H-doped Σ9 (114)[11̄0] symmetric tilt grain boundary of fcc Cu, lowest-energy interstitial site, one solute atom per 1.08 nm² by DFT-r2SCAN (remark: this method missed its lab check) => segregation energy with respect to the interstitial solute in bulk Cu (negative if bound) -0.11 eV
otherwise H-covered Si(001)-2×1, with its top layer of Ge, reaction Ga(C2H5)2* → GaH(C2H5)* + C2H4(g) (β-hydride elimination; the group's β H atom goes to the Ga atom that bore the alkyl) at the two atoms of one dimer (Ge-Ga(C2H5)2 and Ge-H), lateral cell size 2.36 nm² by HSE06-D3(BJ)//r2SCAN+rVV10 (remark: not checked against measurements) => E(separated products) − E(initial state) 1.55 eV, energy change to the adsorbed products, before desorption 0.97 eV, ΔE for desorption of the volatile product 0.58 eV
amorphous SiO₂ surface with a coverage of 4.1 OH/nm², etch step (*O)Si(OH)3 + H2O(g) + H2O(g) → *OH + H2O(g) + Si(OH)4(g) (H2O breaking the last Si-O back bond, with a second H2O as the proton's relay; once the site has reacted with 2 H2O), initial coordination shell of the reacting Si: 4 O at 1.62, 1.63, 1.63 and 1.63 Å, scissile bond 1.63 Å, supercell area 1.45 nm² by rev-vdW-DF2//r2SCAN+rVV10 (remark: not checked against measurements; one patch of a glass that a learned potential made; one site of one small amorphous model; the surface is metastable, as it has a lower form) => pre-reaction coadsorption energy of the two molecules (negative values indicate binding) -1.40 eV, energy of the separated products relative to the separated reactants 0.70 eV, energy of reaction from infinitely separated reactants to surface-bound products prior to desorption -0.96 eV, total desorption energy of the two gaseous products 1.66 eV
bare rutile SnO2(110), band of the Sn-Cl stretch of Cl bonded to Sn (one mode per cell) at the reacting site after the step HfCl4 → HfCl3* + Cl*, 1.3 nm² cell by rev-vdW-DF2 (remark: such values missed their lab check in r2SCAN+rVV10; the product may have lower forms; less sure, as it couples to atoms that were held) => ν̃_harm 333 cm⁻¹
reaction Si3H8* → SiH3SiH2SiH2* + H* on Si-terminated PtSi(011) (axes b < a < c) precovered with 4.4 PF3 per nm², lateral cell area: 1.58 nm² by RPBE//rev-vdW-DF2 (remark: the layer has a lower arrangement that the search missed; the search may have missed a lower arrangement of the layer; the clean surface was searched harder than the layer; the saddle is mainly another motion than the bond's breaking; it binds differently on the clean surface) => transition-state energy relative to that on the clean surface, both referenced to the gas phase 0.68 eV
hydroxyl-covered (0001) face of alpha-Al₂O₃ bearing 15.3 bridged OH groups per square nanometre, N atom (in C4H12N2Sb; bonded to 2 C and Sb; accepting an H bond from O; one of 2 alike) of the adsorbed product of the step O-H* + Sb(NMe2)3 → O-Sb(NMe2)2* + HNMe2, adsorption density 0.73 nm⁻² by r2SCAN on r2SCAN+rVV10 geometries (remark: the product may have lower forms; less sure, as electrons probably drifted into a level that the hole pulls down) => Q_Bader of N (final state, incl. core-hole charge) -1.20 e, extra electrons in the adsorbate's Bader volumes with the core hole relative to the ground state (overestimate of charge transfer) 0.18
reaction Ni(iPr-dad)2* → Ni(iPr-dad)* + iPr-dad* on Al/Ni-terminated NiAl(110) precovered with 21.9 Ni per nm², 1.64 nm² cell, iPr-dad: 1,4-diisopropyl-1,4-diazabutadiene by RPBE//rev-vdW-DF2 (remark: the barrier may be far too high, as the path may not begin at the reactant's lowest pose; may include the slab's own magnetism; the program warned about an electronic state; DFT didn't follow the whole path; it binds differently on the clean surface; the clean surface's value is doubtful) => transition-state energy relative to that on the clean surface, both referenced to the gas phase -0.43 eV
monoclinic hafnia, tin on the hafnium site neighboring aluminum on the hafnium site, charge 0, spin 1/2, about C1 symmetry, nucleus: Sn with 7 O at 2.03 to 2.37 Å, part of the defect, 2.28 Å from the atom with the most spin by r2SCAN on HSE06 geometries (remark: a lower, rearranged state exists) => Voronoi spin population of the atom -0.006 electrons
F/4H-SiC(112̄0) at 22.4 F per nm², starting from the bare surface, reaction 1/2 F2(g) → F(surface), A = 1.07 nm² per surface cell by r2SCAN+rVV10 (remark: this method missed its lab check on metals; a rebuilt layer, which a real surface needn't reach) => mean energy of reaction for building up this coverage from zero -4.22 eV, average ΔE of reaction over the coverage range from 18.7 per nm² to the present coverage -4.06 eV
S at the Ru(0001)/N-terminated wurtzite AlN(0001̄) coincidence interface, 1 solute per 0.76 nm², 4:3 surface unit cell match, twist angle 30°, AlN strain 0.5% and 0.5% by DFT-r2SCAN (remark: this method missed its lab check; an idealized interface, with no sites tried inside the AlN) => Rice-Wang embrittlement energy per solute atom, signed negative for embrittlers and positive for cohesion enhancers, solute ending up on the Ru fracture surface -2.41 eV, change in work of separation per unit area (solute on the Ru fracture surface) -0.51 J/m2
monoclinic ZrO2 in P21/c, Ga on Zr's site next to Sc on Zr's site, charge -1, spin 1/2, about C1 symmetry, nucleus: O with 1 Ga at 1.92 Å and 2 Zr at 2.03 to 2.15 Å, 2.73 Å from the atom with the most spin by DFT-HSE06 (remark: this charge is never the stable one) => ¹⁷O A-tensor eigenvalue of smallest magnitude -0.03 MHz, ¹⁷O principal hyperfine coupling constant (middle by magnitude) -0.23 MHz, ¹⁷O HFC principal value A_ii (greatest in magnitude) -10.6 MHz, core correction A_1c to the ¹⁷O Fermi-contact hyperfine coupling 2.56 MHz
Hf–O bond cleavage in the hafnium silicate cluster model HfF₃–OSi(OH)₃ by HF with H₃O⁺ in aqueous solution, 3 extra explicit H2O, [preassociated etchant] = 1 M, via initial coordination of the entering group to the metal by ωB97M-V/SMD//B3LYP-D4 (remark: this method missed its lab check; includes the metal's uptake of water; the metal may hold too few waters; forms with a further bridge, which can be much lower, were left out) => electronic complexation energy (reactant complex minus separated reactants) -139.5 kJ/mol, relative electronic energy of TS1 (Hf–F formation and H transfer, separated reactants set to zero) -115.4 kJ/mol, electronic energy of the uncleaved intermediate with a new non-water group attached to the metal, relative to the sum of the isolated reactant energies -162.3 kJ/mol, electronic energy ΔE of the second TS (rupture of the Hf–O bond) measured from the separated reactants -144.3 kJ/mol, ΔE_elec of the product complex vs. separated reactants -164.8 kJ/mol